Relaxed structures from a DFT study of these cases:
- the reaction Ca* + 2 F* → Ca vacancy + CaF2(g) at a top Ca atom (originally bonded to 7 F) on CaF2(111)
- the reaction Ca* + 2 F* + 2 pyridine(g) → Ca vacancy + CaF2(py)2(g) (py = pyridine) at a top Ca atom (originally bonded to 7 F) on CaF2(111)
- the etch reaction CaF2(s) + 2 pyridine(g) → CaF2(py)2(g) (py = pyridine) of bulk CaF2 (Fm-3m)
- a top Ca atom (originally bonded to 7 F) carrying 1 py (py = pyridine) on CaF2(111)

They can include metastable forms and reference structures, such as a clean host or a free molecule. Learned potentials proposed many of the starting structures, and made any amorphous part.

A slab (C10Ca36F72H10N2), relaxed in r2SCAN+rVV10 with the first 24 atoms held:
130
Lattice="13.2681 0 0 6.634 11.4905 0 0 0 27.5" pbc="T T F"
F -0.001 0 6.001
F 6.634 0 6
F 3.317 1.915 6
F 9.951 1.915 6.001
F 6.633 3.83 6
F 13.267 3.83 6.002
F 3.317 5.744 6
F 9.951 5.745 6
F 6.634 7.66 6.001
F 13.268 7.66 6.001
F 9.951 9.575 6.001
F 16.585 9.576 6.001
Ca 2.211 -0.001 6.802
Ca 8.845 0 6.802
Ca 5.528 1.914 6.802
Ca 12.162 1.915 6.802
Ca 2.211 3.83 6.802
Ca 8.845 3.83 6.802
Ca 5.528 5.745 6.802
Ca 12.162 5.745 6.802
Ca 8.845 7.66 6.802
Ca 15.479 7.66 6.802
Ca 5.528 9.575 6.802
Ca 12.162 9.575 6.802
F 4.42 -0.001 7.6
F 11.055 0 7.588
F 1.108 1.916 7.593
F 7.74 1.915 7.589
F 4.421 3.826 7.597
F 11.055 3.831 7.589
F 7.739 5.744 7.588
F 14.375 5.745 7.588
F 4.422 7.659 7.59
F 11.055 7.663 7.595
F 7.741 9.573 7.593
F 14.374 9.574 7.588
F 2.21 -0.001 9.139
F 8.844 0 9.132
F 5.526 1.907 9.138
F 12.167 1.917 9.132
F 2.212 3.831 9.137
F 8.843 3.831 9.134
F 5.524 5.736 9.133
F 12.159 5.753 9.132
F 8.845 7.658 9.137
F 15.481 7.659 9.133
F 5.533 9.573 9.133
F 12.16 9.582 9.138
Ca 11.058 0 9.91
Ca 1.118 1.918 9.932
Ca 7.738 1.914 9.915
Ca 4.416 3.812 9.939
Ca 11.057 3.834 9.913
Ca 7.735 5.739 9.914
Ca 14.373 5.749 9.91
Ca 4.424 7.656 9.916
Ca 11.049 7.677 9.936
Ca 7.752 9.571 9.932
Ca 14.374 9.577 9.912
Ca 4.409 0 9.957
F 6.632 -0.001 10.714
F 13.265 0 10.7
F 3.316 1.908 10.742
F 9.959 1.915 10.702
F 6.624 3.817 10.709
F 13.262 3.842 10.698
F 3.322 5.74 10.716
F 9.955 5.75 10.713
F 6.628 7.646 10.7
F 13.262 7.67 10.701
F 9.951 9.58 10.739
F 16.596 9.576 10.703
F 7.77 1.914 12.24
F 7.732 5.716 12.234
F 14.369 5.768 12.23
F 14.406 9.573 12.235
F 4.43 -0.001 12.324
F 11.046 0.003 12.252
F 14.353 1.943 12.262
F 4.42 3.818 12.293
F 11.051 3.826 12.251
F 11.059 7.671 12.288
F 17.687 7.665 12.256
F 7.716 9.544 12.258
Ca 13.248 0.002 12.999
Ca 9.954 1.919 13.039
Ca 6.641 3.826 13.036
Ca 13.259 3.851 13.014
Ca 9.945 5.743 13.034
Ca 16.581 5.744 13.04
Ca 6.629 7.643 13.024
Ca 13.28 7.66 13.02
Ca 16.591 9.573 13.036
Ca 13.293 11.488 13.023
Ca 3.311 1.916 13.161
Ca 9.949 9.577 13.156
F 15.419 3.899 13.84
F 8.794 7.583 13.83
F 8.737 11.473 13.779
F 5.626 1.908 13.868
F 12.164 1.923 13.879
F 8.851 3.825 13.864
F 5.528 5.744 13.853
F 12.165 5.747 13.851
F 15.482 7.664 13.862
F 12.269 9.569 13.864
F 18.796 9.579 13.881
F 15.491 11.489 13.869
H 14.451 2.17 15.596
H 7.859 9.869 15.622
N 3.2 1.77 15.723
N 9.879 9.493 15.741
H 5.175 1.321 16.027
H 11.863 9.08 16.039
C 1.978 1.838 16.257
C 8.659 9.543 16.28
C 4.201 1.357 16.503
C 10.89 9.1 16.519
C 1.706 1.501 17.573
C 8.396 9.202 17.598
C 4.024 0.995 17.832
C 10.724 8.736 17.849
H 13.962 1.572 17.953
H 7.385 9.259 17.98
H 4.87 0.659 18.419
C 2.751 1.067 18.377
H 11.577 8.416 18.434
C 9.451 8.785 18.398
H 2.575 0.786 19.408
H 9.282 8.502 19.431

A molecule (C10CaF2H10N2), relaxed in r2SCAN+rVV10:
25
C10CaF2H10N2
Ca 0.995 -1.145 -1.51
F 2.233 0.452 -1.962
F -0.191 -2.799 -1.133
N -0.979 0.25 -1.817
C -0.85 1.552 -2.102
C -1.946 2.392 -2.23
C -3.217 1.861 -2.056
C -3.35 0.511 -1.761
C -2.204 -0.262 -1.649
H 0.171 1.899 -2.224
H -1.801 3.439 -2.461
H -4.093 2.492 -2.15
H -4.324 0.06 -1.619
H -2.234 -1.323 -1.419
N 1.62 -0.995 0.84
C 2.446 -0.027 1.255
C 2.787 0.132 2.59
C 2.252 -0.746 3.523
C 1.396 -1.75 3.092
C 1.104 -1.841 1.739
H 2.826 0.623 0.472
H 3.458 0.927 2.887
H 2.499 -0.649 4.573
H 0.959 -2.454 3.789
H 0.442 -2.6 1.334
